{"formula": "α-ZrNBr", "xc": "HSE06", "calculated bandgap [eV]": 2.88}
{"formula": "YZr2N3", "sg": "I4/mmm", "xc": "r2SCAN", "E_form [eV/atom]": -1.92}
{"formula": "In5P3S3", "sg": "Pmm2", "xc": "r2SCAN+rVV10", "volume per atom [Å^3/atom]": 26.2}
{"formula": "Mn3Pd5Sn2", "sg": "R-3m", "xc": "r2SCAN", "formation energy of the most stable exchange antisite pair [eV]": -0.15}
{"formula": "Sc3IrSi3", "sg": "Pnma", "xc": "r2SCAN", "G [GPa]": 87, "modulus of elasticity [GPa]": 215}
{"formula": "SrLa3Ru", "sg": "Cmmm", "xc": "r2SCAN", "E_form [eV/atom]": -0.16}
{"formula": "NdSc3Hf4O14", "sg": "R-3m", "xc": "HSE06", "remark": "4f levels left out", "calculated bandgap [eV]": 4.15}
{"formula": "LuWN2", "sg": "P63/mmc", "xc": "r2SCAN", "E_form [eV/atom]": -0.94}